| Formula | System | Functional | Cu-Cu bond length (min) [Å] | Longest Cu–Cu bond [Å] | Substrate–adsorbate bond distance d(Cu–N) [Å] |
|---|---|---|---|---|---|
| bare Cu(100) | surface Cu atom (bonded to 8 Cu, and to N of the adsorbate; 0.1 Å above the adsorbate-free surface's top heavy atom) beside intact adsorbed pyridine, coverage 0.99 per nm² | r²SCAN+rVV10 | 2.48 | 2.67 | 2.02 |